Computed values

Task: estimate the r²SCAN result for Ca5Ni15B4 in P6_3/mmc.
Answer: interband ε2 (3 eV) 10 and interband ε2 (5 eV) 6.5